Computed values

Formula	Space group	Functional	DOS near EF (about ±0.4 eV) [states/eV per atom]
Zr₂TiNb₂N₅	I4mm	PBEsol	0.413